Simulation summary

compound; symmetry; system; method; remark; result
V2AlC; P6_3/mmc; Pd_C; DFT (r2SCAN); -; "magnetic moment on the Pd atom 0 μB; relaxation volume 20.3 Å^3; nearest Pd–V separation 2.23 angstrom; nearest Pd–Al separation 2.70 angstrom"
substitutional sodium on an ruthenium site in a-Ru80P20; -; mean across local environments, one per site; PBEsol on r²SCAN geometries; "not checked against measurements; a learned potential made the glass; only 2 sites gave a value; sites were chosen for an easy hop of the host's atom"; binding energy to a neighboring Ru vacancy (positive = attractive) 0.43 eV